First-principles data

Calculations on Rh(CH3C(CH2)CH3)(CO)2 adsorbed on a (110)-oriented RhAl substrate with a mixed Al/Rh terminating layer with rev-vdW-DF2 yield a closest Rh(ads)–Al(surf) contact of 2.42 Å, a shortest bond between an Rh atom of the adsorbate and an Rh atom of the surface of 2.81 Å, a closest C(ads)–Rh(surf) contact of 2.05 Å, a length of the longest Rh-C bond within the adsorbed species of 2.50 Å, a maximum C-C bond length within the adsorbate of 1.50 Å and a r(C–O) within the adsorbate of 1.18 Å.